DFT results

- orthorhombic LaNi3B (space group Imma, no. 74), reaction: uptake_O2: the RPA on a reaction (on r2SCAN's orbitals, with some energies from r2SCAN) (remark: with the correction of another form of a product) RPA energy release (−ΔE) for the O2 uptake reaction 11.43 eV per molecule
- ZrGeSi (space group Cmcm), reaction: uptake_O2: the RPA on a reaction (on r2SCAN's orbitals, with some energies from r2SCAN) (remark: from its rivals) RPA energy release (−ΔE) for the O2 uptake reaction 9.29 eV per molecule